Calculated properties

When pyrite-type MgO2 (under biaxial strain of -2% in the (001) plane) is calculated with PET-OMat-S (machine-learned potential), the ΔE vs. the undeformed cell is 5.777 meV per atom and the mean in-plane stress σ∥ (positive = tensile) is -4.771 GPa.
We ran MACE-MPA-0+D3(BJ) (machine-learned potential) on tetragonal Li2CdSnS4 in I-42m, No. 121 (under biaxial strain of +3% in the (001) plane) and found that its ΔE vs. the undeformed cell is 5.575 meV per atom and its mean in-plane stress σ∥ (positive = tensile) is 1.294 GPa.
When KHBr2 in R-3m (-3.6% uniaxial strain along [1-100], other dimensions held) is calculated with r²SCAN, the ΔE vs. the undeformed cell is 1.654 meV per atom and the uniaxial stress (tension positive) is -0.405 GPa.
We ran rev-vdW-DF2 on rhombohedral MoSTe in R3m, No. 160 (under biaxial strain of +2% in the (0001) plane) and found that its ΔE vs. the undeformed cell is 9.930 meV per atom and its mean in-plane stress σ∥ (positive = tensile) is 3.729 GPa.
When rhombohedral In3AlSb2As2 in R3m, No. 160 ((0001) in-plane biaxial strain of +2.4%, no out-of-plane cell relaxation) is calculated with MACE-MPA-0 (machine-learned potential), the ΔE vs. the undeformed cell is 11.36 meV per atom and the mean in-plane stress σ∥ (positive = tensile) is 2.337 GPa.
We ran GGA-PBEsol on trigonal ScGaAl2N4 in P3m1, No. 156 (-0.5% [0001] uniaxial strain) and found that its ΔE vs. the undeformed cell is 0.250 meV per atom and its uniaxial stress (tension positive) is -1.171 GPa.
We ran GGA-PBEsol on monoclinic In2AlGaS4 in Cm, No. 8 (under biaxial strain of +0.5% in the (010) plane) and found that its ΔE vs. the undeformed cell is 0.288 meV per atom and its mean in-plane stress σ∥ (positive = tensile) is 0.395 GPa.
We ran MACE-MPA-0 (machine-learned potential) on monoclinic ScInAl2N4 in C2/m, No. 12 (under biaxial strain of -1% in the (001) plane) and found that its ΔE vs. the undeformed cell is 2.601 meV per atom and its mean in-plane stress σ∥ (positive = tensile) is -4.117 GPa.
We ran r²SCAN on tetragonal Sr4SbTe2Cl in I4/mmm, No. 139 (under biaxial strain of -1.2% in the (100) plane) and found that its ΔE vs. the undeformed cell is 2.659 meV per atom and its mean in-plane stress σ∥ (positive = tensile) is -1.010 GPa.
We ran SOGGA on cubic Ca3AlO in Pm-3m, No. 221 (-1% [110] uniaxial strain) (remark: doubtful: the k-mesh, or the interpolation on it, may be too coarse) and found that its ΔE vs. the undeformed cell is 0.754 meV per atom and its uniaxial stress (tension positive) is -0.976 GPa.
When Nb10SnPb in C2/m (-0.75% uniaxial strain along [100]) is calculated with PET-OMAD-S (machine-learned potential), the ΔE vs. the undeformed cell is 0.499 meV per atom and the uniaxial stress (tension positive) is -1.137 GPa.
When rhombohedral Pb4CdSTe4 in R-3m, No. 166 (under biaxial strain of -0.8% in the (0001) plane) is calculated with DFT-LDA, the ΔE vs. the undeformed cell is 0.875 meV per atom and the mean in-plane stress σ∥ (positive = tensile) is -0.590 GPa.